First-principles data

| Crystal | Space group | System | Method | Remark | Result |
|---|---|---|---|---|---|
| Cu2LaSi2 | I4/mmm | - | DFT-r2SCAN | - | volume 17.0 Å³/atom |
| Al2GaCo | P63cm | - | DFT-r2SCAN | - | volume 13.7 Å³/atom |
| Ti2B | I4/mcm | compare: mixture | DFT (LDA) | - | calculated band gap in LDA 0.00 eV |
| ZrZn2GeN4 | Pc | - | DFT-r2SCAN | - | energy of formation -0.70 eV/atom |
| Si6B7P7H36 | R3m | - | DFT-r2SCAN | - | electronic permittivity by r2SCAN 2.46 |
| CuPdMg | Imma | - | DFT-r2SCAN | - | energy of formation -0.37 eV/atom |
| Mn2Pt4ZnGa | P4/mmm | - | DFT-r2SCAN | - | net moment 1.10 μB/atom |
| LiZn3Sc2S6 | P3m1 | - | r2SCAN+rVV10 | the magnetic order is undecided | largest atomic moment 0.12 μB; magnetisation 0.02 T; size of the spin polarisation at Fermi level 33 % |
| Sn2ZnCa | P4/nmm | - | DFT-r2SCAN | - | net moment 0.00 μB/atom |
| SbB2O2F5 | P1 | - | r2SCAN+rVV10 | - | energy of formation -2.64 eV/atom |
| Na2V2PO8SF3 | F222 | - | r2SCAN+U | - | largest atomic moment 1.49 μB; magnetisation 0.00 T; lead of parallel spins over the best other order -1 meV per magnetic atom |
| Fe2Cu4K2S5 | Cmmm | - | DFT-r2SCAN | - | largest atomic moment 3.05 μB; magnetisation 0.00 T; size of the spin polarisation at Fermi level 0.00 %; lead of parallel spins over the best other order -104 meV per magnetic atom |